First-principles data

Q: What does HSE06@PBE give for Cs2O [Pnma]?
A: The theoretical band gap is 3.1 eV.
In the lab, Cs2O (R-3m) shows a band gap of 2.0 eV (approximate).

Task: estimate the DFT (r2SCAN) result for GaInAs2 [No. 166].
Answer: theoretical band gap 0.0 eV
In the lab, Ga0.5In0.5As (alloy, F-43m) shows a band gap of 0.75 eV.